First-principles data

La2O2Se [P-3m1, No. 164]; r²SCAN+rVV10; density 6.27 g/cm³; energy above competing phases -113 meV/atom; cohesive energy 6.80 eV/atom
CaNiIr [Imma, No. 74]; r²SCAN; density 9.85 g/cm³; energy above competing phases -62 meV/atom; cohesive energy 5.02 eV/atom; states at Fermi level 0.65 per eV per atom
Li2SnN2 [P-3m1, No. 164]; r²SCAN; density 5.34 g/cm³; energy above competing phases -64 meV/atom; cohesive energy 3.57 eV/atom
AgBiO2 [C2/m, No. 12]; r²SCAN; density 7.85 g/cm³; energy above competing phases 51 meV/atom; cohesive energy 3.52 eV/atom
Rb3FeO4 [Fmm2]; r²SCAN+U; density 3.98 g/cm³; energy above competing phases 32 meV/atom
Tl2NiMnCl6 [P4/mmm, No. 123]; r²SCAN+U+rVV10; density 5.19 g/cm³; energy above competing phases 24 meV/atom
LiMn3P2 [P-4m2, No. 115]; r²SCAN; density 4.16 g/cm³; energy above competing phases 82 meV/atom; cohesive energy 3.58 eV/atom; states at Fermi level 0.25 per eV per atom
epsilon-FeSi [P213], no spin; r²SCAN+rVV10; density 6.57 g/cm³; cohesive energy 5.17 eV/atom; vs measured: FeSi (P213): density 6.18 g/cm³
CoO2H [P2_12_12_1, No. 19]; r²SCAN+rVV10; density 5.67 g/cm³; energy above competing phases -21 meV/atom; cohesive energy 4.54 eV/atom; vs measured: CoO2H (R-3m): density 4.72 g/cm³
NaBaP [P-62m, No. 189]; r²SCAN+rVV10; density 3.77 g/cm³; energy above competing phases -85 meV/atom; cohesive energy 3.29 eV/atom
La6Os6Cu2Br3 [P3m1, No. 156]; GGA-PBE; density 8.36 g/cm³; energy above competing phases 31 meV/atom; cohesive energy 5.72 eV/atom; states at Fermi level 0.77 per eV per atom
Na4Te2(CO3) [P-6m2, No. 187]; r²SCAN; density 3.22 g/cm³; energy above competing phases 39 meV/atom; cohesive energy 3.93 eV/atom
LiHfNS [R-3m, No. 166]; r²SCAN; density 6.82 g/cm³; energy above competing phases 52 meV/atom; cohesive energy 5.68 eV/atom
LaYTe3 [Cmcm, No. 63]; BEEF-vdW; density 5.84 g/cm³
Lu7Pt10 [Cmce, No. 64], spin polarisation off; r²SCAN; density 16.17 g/cm³; cohesive energy 6.41 eV/atom; states at Fermi level 0.451 per eV per atom
AgInTe2 [R-3m, No. 166]; r²SCAN; density 7.29 g/cm³; energy above competing phases 115 meV/atom; cohesive energy 2.71 eV/atom; states at Fermi level 0.54 per eV per atom; vs measured: AgInTe2 (I-42d): cohesive energy 2.68 eV per atom (heat of atomization); AgInTe2 (chalcopyrite, I-42d): density 6.08 g/cm³